Calculated properties

| Compound | Space group | Case | Functional | Remark | Result | lab value |
|---|---|---|---|---|---|---|
| NbRu₃ | Pmm2 | - | OFR2 | - | computed E_gap 0.0 eV | NbRu3 (phase not stated): band gap 0 eV (a metal, no gap) |
| ZnMoN₂ | P6₃/mmc | biaxially strained by -0.75% in the (101̄0) plane | PBEsol | - | E_strain 1.845 meV per atom; average in-plane stress (σxx + σyy)/2 (tensile > 0) -4.137 GPa | - |
| Pb3CdS2Se2 | R3m | - | r2SCAN | doubtful | average electron effective mass 0.18 m_0 | - |
| Mg₂Zn₄SeTe₅ | P3m1 | - | PET-OMAD-S (machine-learned potential) | - | B0 44 GPa | - |
| PbMg4S3Se2 | C2/m | - | HSE06 | - | computed E_gap 2.5 eV | - |
| RbMg4Sb3 | R-3m | - | r2SCAN | - | ρ 3.609 g/cm3; mean nearest-neighbour (NN) spacing 2.916 Å; lattice parameter a 4.739 Å; c lattice constant 38.88 Å; ⟨d⟩ from the Rb site to its 6 NNs 3.748 Å | - |
| Cu4S3O | I-42m | at 7.5 GPa | MS1 | - | mean density of states in a window of roughly ±0.2 eV centred on EF 0.411 states/eV per atom | - |
| barium sulfide | R3m | - | MS1 | - | computed smallest direct gap 3.064 eV | BaS (phase not stated): smallest direct gap 3.94 eV (2 K, at X) |
| VZn3 | Pm-3m | - | LDA | - | mean density of states in a window of roughly ±0.2 eV centred on EF 0.490 states/eV per atom; mean Fermi speed 3.668 10⁵ m/s | - |
| GeSn8C | R3m | - | PBEsol | without LO-TO splitting | highest optical phonon frequency at Γ 510 cm-1 | - |
| Sr₂OsGa | R3m | - | r2SCAN | doubtful | mean Fermi speed 3.708 10⁵ m/s | - |
| InVO4 | Cmcm | +1.5% biaxial strain in the (100) plane | r2SCAN | - | E_strain 2.246 meV per atom; average in-plane stress (σxx + σyy)/2 (tensile > 0) 1.753 GPa | - |